With DFT (r2SCAN), we obtain for F-substituted ZnO (P63mc, O-site dopant fraction 2.08%, dopant density 8.8×10²⁰ cm⁻³) (periodic array of neutral dopants, at the undoped r2SCAN lattice, no spin-orbit coupling) (remark: the same calculation in HSE06 missed its lab check) a Fermi level above the valence band edge of 2.243 eV, a rise of the absorption edge of 1.127 eV, an optical effective mass of the electrons of 0.440 m_e and a unscreened plasma energy of 1.66 eV. With rev-vdW-DF2//r2SCAN+rVV10, we obtain for the reaction SiH3(NiPr2) → SiH3* + NiPr2* (dissociative adsorption) on pristine Mo(110) surface (1.12 nm² cell) (remark: r2SCAN+rVV10 missed its lab check on barriers; a lower path may exist) an activation barrier (from the adsorbed state) of 0.41 eV, a transition-state energy (relative to the separated reactants) of -2.38 eV and a reverse barrier of 0.52 eV. Calculations on the gas-phase dissociation IrCp(py) → IrCp + pyridine (py: pyridine) with ωB97M-V//ωB97X-D3(BJ) (remark: not checked against measurements) yield a bond dissociation energy at 0 K of 3.53 eV. With r2SCAN+rVV10, we obtain for the etch step (*N)2(*NH)SiCl + H2O(g) → (*N)2(*NH)Si(OH) + HCl(g) (H2O replacing Cl) on β-Si3N4(0001) with 6.0 Cl and 6.0 NH per nm² (1.50 nm² cell) (remark: one edge is a state of the slab's back) a lowest unoccupied level of the slab (after the step, with any gaseous product gone, relative to vacuum) of -1.81 eV. Calculations on CO2 adsorption on Ru/Si-terminated CsCl-type RuSi(110) with r2SCAN+rVV10//rev-vdW-DF2 (remark: the same calculation in rev-vdW-DF2 missed its lab check) yield an adsorption energy (negative if bound) of -0.23 eV and a formation energy (against H2O(g), CH4(g) and H2(g)) of 2.10 eV. With LAK on r2SCAN geometries, we obtain for a Zn atom (bonded to 4 O; 3.33 Å from the defect) at interstitial H (charge -1; as H on metal; nearest metals Zn at 1.7 Å, Zn at 1.7 Å, In at 2.6 Å, Ga at 3.3 Å and Zn at 3.3 Å) in amorphous InGaZnO4 (remark: such values missed their lab check; a learned potential made the glass; usually not the lowest form at this charge) a quadrupole coupling C_Q of ⁶⁷Zn of 17.9 MHz. Calculations on hydrogen hopping between interstitial positions in vanadium disilicide in P6_222 (at the highest saddle for diffusion in three dimensions, H next to 2 Si and 1 V) with DFT (r2SCAN) yield a vibrational energy ħω of H in the fixed host (lower of two modes across the path) of 197 meV and a vibrational energy ħω of H in the fixed host (higher of two modes across the path) of 231 meV. Calculations on the reaction O-H* + Hf(MeCp)2Me(OMe) → O-Hf(MeCp)2(OMe)* + CH4 (Hf(MeCp)2Me(OMe) = methoxo(methyl)bis(methylcyclopentadienyl)hafnium) at a full inhibitor layer of bis(dimethylamino)dimethylsilane (bound by SiMe2(NMe2)2 + H* → SiC4H12N* + C2H7N; 2.1 per nm²), less one molecule per cell, on amorphous SiO2 film surface with an areal OH density of 4.1/nm² (1.45 nm² cell, gas at 10 Pa) with transition-state theory on rev-vdW-DF2//r2SCAN+rVV10 (remark: not checked against measurements; one patch of a glass that a learned potential made; the reference layer relaxed to a lower form; the slab has a lower form; with estimated vibrations) yield a log10 of the net rate per site in s⁻¹, ignoring competing reactions (150 °C) of -8.1, a log10 of the net rate per site in s⁻¹, ignoring competing reactions (250 °C) of -7.3 and a log10 of the net rate per site in s⁻¹, ignoring competing reactions (350 °C) of -6.7. With ωB97M-V//ωB97X-D3(BJ), we obtain for e + MoOFCl → Cl + MoOF+ + 2e (dissociative ionization, gas phase) (remark: not checked against measurements) a thermochemical threshold energy at 0 K of 12.76 eV. Calculations on MoO2Cl2 adsorbed on the clean Pt(111) surface (coverage 0.94 per nm², intact) with r2SCAN+rVV10 (remark: the program warned about an electronic state; partly dissociated, with a bond stretched by over 18%) yield a net Bader charge on the adsorbate of -0.21 e and a work function change on adsorption of 0.18 eV. Calculations on a boron atom occupying an indium lattice site in bixbyite indium oxide in Ia-3 (C2-symmetric In site, neutral, B relaxed off the site, like an interstitial beside a vacancy) with DFT (r2SCAN) yield a distance from B to O (the nearest O among the neighbors of B and of its starting site) of 1.39 Å, a stretching force constant between B and O (the nearest O among the neighbors of B and of its starting site) of 18.8 eV/Å², a distance from B to O (the 2nd to 3rd nearest O among the neighbors of B and of its starting site) of 1.42 Å, a stretching force constant between B and O (the 2nd to 3rd nearest O among the neighbors of B and of its starting site) of 16.2 eV/Å², a distance from B to O (the 4th nearest O among the neighbors of B and of its starting site) of 3.09 Å and a stretching force constant between B and O (the 4th nearest O among the neighbors of B and of its starting site) of -0.7 eV/Å². Calculations on a Ga atom (bonded to 4 O; 3.32 Å from the defect) at an O vacancy holding one H (charge +1; as H on metal; the missing O was bonded to 2 In and 1 Ga; nearest metals Ga at 1.6 Å, In at 2.2 Å, In at 2.6 Å, In at 3.2 Å and In at 3.6 Å) in amorphous In-Ga-Zn oxide (In:Ga:Zn = 3:1:1) with DFT (r2SCAN) (remark: not checked against measurements; a learned potential made the glass; without the cell's charged background, about 0.2 eV higher per unit of positive charge; with the core hole its sign may differ) yield an initial-state Ga 1s binding-energy shift (relative to its element's mean in the defect-free film) of 0.03 eV and an initial-state Ga 1s binding-energy shift (relative to the same atom without the defect) of 0.06 eV. With RPBE, we obtain for W on the Si site at the (103)[010] symmetric tilt grain boundary in C11b WSi2 (one antisite atom per 1.00 nm²) (remark: not checked against measurements) a segregation energy from a substitutional site in bulk WSi2 (negative if bound) (most stable site) of -1.80 eV. With transition-state theory on optB88-vdW//r2SCAN+rVV10, we obtain for the reaction Ru(tmm)(CO)3 → Ru(tmm)(CO)2* + CO* (Ru(tmm)(CO)3 = tricarbonyl(trimethylenemethane)ruthenium) at a full inhibitor layer of thiophene (bound by thiophene → C4H4S*; 2.5 per nm²) on pristine Ru(0001) (1.57 nm² cell, gas at 10 Pa) (remark: not checked against measurements; an unconfirmed saddle; with estimated vibrations) a Arrhenius activation energy of the reaction from the adsorbed state (250 °C) of 0.69 eV, a log10 of the rate constant of the reaction from the adsorbed state in s⁻¹ (250 °C) of 5.8, a log10 of the reverse rate constant in s⁻¹ (250 °C) of -0.6 and a log10 of the forward rate per site in s⁻¹, ignoring the reverse reaction (250 °C) of 0.1. With RPBE//r2SCAN+rVV10, we obtain for the reaction I(g) → I(surface) on initially bare RuAl(110), after adsorbing 4.0 I per nm² (1.00 nm² cell) (remark: r2SCAN+rVV10 missed its lab check; r2SCAN+rVV10's magnetism here may be an artefact) a mean reaction energy (from zero up to this coverage) of -2.62 eV. With scalar-relativistic PBE0, we obtain for a two-atom system of uncharged Te and Pt in free space (lowest electronic state found, classical scattering by the repulsive part of the potential, by centre-of-mass energy) (remark: not checked against measurements) a momentum-transfer cross section (at 100 eV) of 5.69 Å², a momentum-transfer cross section (at 300 eV) of 3.81 Å², a momentum-transfer cross section (at 1000 eV) of 2.21 Å² and a momentum-transfer cross section (at 3000 eV) of 1.25 Å².